{"compound": "Li₅RhPd₄In₆(111) surface", "space_group": "F-43m", "method": "r2SCAN+rVV10", "surface energy per unit area [J m⁻²]": 1.00}